| Crystal | System | Method | Remark | Isotropic hyperfine parameter a for ²⁷Al [MHz] | ²⁷Al anisotropic hyperfine constant b (A∥ = a + 2b) [MHz] |
|---|---|---|---|---|---|
| alpha-aluminum oxide | Rh interstitial (Rh_i), charge +2, spin 1/2, about Ci symmetry, nucleus: Al with 6 O at 1.82 to 1.99 Å, 3.73 Å from the atom with the most spin, mean of 2 alike | HSE06 | the isotropic part lacks core polarization | 6.95 | 1.11 |
| 2H-aluminum nitride | Ti–Hf complex (Ti_Al–Hf_Al), charge +1, spin 1/2, about Cs symmetry, nucleus: Al with 4 N at 1.86 to 1.89 Å, 3.24 Å from the atom with the most spin, mean of 2 alike | PBEsol on HSE06 geometries | the isotropic part lacks core polarization | 7.12 | 0.95 |